Simulation summary

crystal & space group & system & method & result \\
\hline
trigonal GeSi₆C & P3m1, no. 156 & - & DFT (LDA) & DOS near E_F (about ±0.2 eV) 0.096 states/eV per atom \\
NbMo2Rh & Ama2 & - & DFT-PBEsol & DOS near E_F (about ±0.2 eV) 1.211 states/eV per atom; Hill shear modulus 100.7 GPa; VRH Young's modulus 267.2 GPa; Poisson's ratio (Hill) 0.327; longitudinal wave velocity of the polycrystalline aggregate 6.144 km/s; shear sound speed (polycrystalline) 3.114 km/s \\
tetragonal CaAg₂GaGe & I4mm, no. 107 & - & DFT-r2SCAN & DOS near E_F (about ±0.2 eV) 0.408 states/eV per atom; Hill shear modulus 24.30 GPa; VRH Young's modulus 65.49 GPa; C11 105.9 GPa; C12 36.88 GPa; C13 64.84 GPa \\
trigonal LaYPd₂Ga₂ & P3̄m1, no. 164 & - & vdW-DF2 & DOS near E_F (about ±0.2 eV) 0.866 states/eV per atom \\
orthorhombic SiS & Cmc2₁, no. 36 & +3% biaxial strain in the (010) plane & OFR2 & DOS near E_F (about ±0.2 eV) 0.031 states/eV per atom \\
Mg4Pt3AuGa2 & C2 & - & r²SCAN+SOC & DOS near E_F (about ±0.2 eV) 0.295 states/eV per atom \\
AuInGe2O6 & R3 & - & DFT-PBEsol & DOS near E_F (about ±0.2 eV) 0.296 states/eV per atom; Hill shear modulus 67.75 GPa; VRH Young's modulus 178.1 GPa; C11 299.9 GPa; C12 153.2 GPa; C13 86.10 GPa \\
tetragonal YFe₂GeSi & I4mm, no. 107 & - & DFT-HSE06 & DOS near E_F (about ±0.2 eV) 0.242 states/eV per atom; DOS spin polarization near E_F 31.68 %; maximum spin magnetic moment on a single atom 1.576 μ_B \\
hexagonal RbKHgP & P6₃mc, no. 186 & on the lattice of RbKNaP & HISS & DOS near E_F (about ±0.2 eV) 0.584 states/eV per atom \\
hexagonal Hf₂S & P6₃/mmc, no. 194 & - & r²SCAN+SOC & DOS near E_F (about ±0.2 eV) 0.437 states/eV per atom \\
rhombohedral BaSrAgZn & R3m, no. 160 & - & r²SCAN+D3(BJ)-ATM & DOS near E_F (about ±0.2 eV) 0.831 states/eV per atom \\
hexagonal IrGe₂ & P6/mmm, no. 191 & - & DFT-r2SCAN & DOS near E_F (about ±0.2 eV) 0.805 states/eV per atom; energy difference ΔE with respect to the Fm3̄m phase 905.3 meV per atom \\